First-principles data

Task: estimate the r2SCAN+U result for VWO4 in Cmmm.
Answer: elastic stiffness C11 515 GPa, elastic stiffness C12 37.2 GPa, elastic stiffness C13 154 GPa, elastic stiffness C22 441 GPa, elastic stiffness C23 192 GPa and elastic stiffness C33 465 GPa

Task: estimate the r2SCAN+rVV10 result for YInGa2Cl6 in R3.
Answer: density-of-states mass of conduction electrons 6.4 mₑ, electron effective density of states (Nc) at 300 K 4e+20 cm⁻³, energy offset of the second conduction band from the first 0.44 eV, effective mass of a hole (m*h) 3.0 mₑ, hole density-of-states effective mass 3.4 mₑ and effective density of states in the valence band at 300 K 1.6e+20 cm⁻³

Task: estimate the r2SCAN+rVV10 result for the potassium manganese hafnium telluride K2MnHf2Te6 in C2/m.
Answer: dNN(Hf–Te) 2.89 angstrom, dNN(Mn–Te) 2.91 angstrom and dNN(K–Te) 3.46 angstrom

Q: What does r²SCAN give for LaPdTl intermetallic in P-62m?
A: The unscreened Drude plasma energy is 3.24 eV, the minimum unscreened plasma energy over polarizations is 2.79 eV, the lowest plasmon energy is 10.60 eV, the plasmonic FOM (−Re ε/Im ε) at 633 nm is 0.18, the solar energy absorption of an opaque layer is 44 % and the daylight transmission at 10 nm thickness is 29 %.

Q: What does r²SCAN give for calcium indium oxide in Cmcm?
A: The electron band mass is 0.27 mₑ.

Task: estimate the r2SCAN shifted to the HSE06 gap result for cobalt phosphosulphide in Pmn21.
Answer: na(589 nm) 4.54, refractive index for 589 nm light polarised parallel to the b-axis 4.90 and refractive index for 589 nm light polarised parallel to the c-axis 4.28

Task: estimate the r2SCAN+rVV10 result for the barium yttrium sulfide Ba5YS6 in C2/m.
Answer: unscreened Drude plasma energy 2.37 eV, minimum unscreened plasma energy over polarizations 2.14 eV, lowest plasmon energy 1.22 eV, spectral width of the transmission window above the plasmon 2.03 eV, solar energy absorption of an opaque layer 76 % and daylight transmission at 10 nm thickness 96 %

Task: estimate the r²SCAN result for TmAsSe in Pnma.
Answer: wavelength of the dip in reflectivity 410 nm and dip reflectivity R_dip 30 %